cubic dicalcium germanide (under biaxial strain of +1.5% in the (001) plane) was studied in DFT (r2SCAN), where its crystal density equals 2.673 g/cm3, its mean nearest-neighbor separation equals 3.136 angstrom, its smallest first-neighbour distance of germanium equals 3.136 angstrom, its longest center-to-vertex distance in the Ge coordination polyhedron equals 3.136 angstrom and its ε⊥ (normal to the (001) plane) equals -0.442 %.